First-principles data

According to MACE-MPA-0 (machine-learned potential), ScVSi4 (space group F222) has a volume of 14.2 Å³/atom.